Computed values

crystal, symmetry, functional, calculated band gap [eV]
Ti3Fe3SiAs2, P-62m, r2SCAN meta-GGA, 0.00